Calculations on I-42d CuGaS2(110) on F-43m GaP(110) with r²SCAN+rVV10 yield a valence offset (film less substrate) of 0.23 eV.
With r²SCAN+rVV10 with HSE06 band edges, we obtain for orthorhombic Sr2In2O5(100) with a cubic InP(100) overlayer a valence offset (film less substrate) of 0.16 eV and a conduction offset (film less substrate) of -0.76 eV.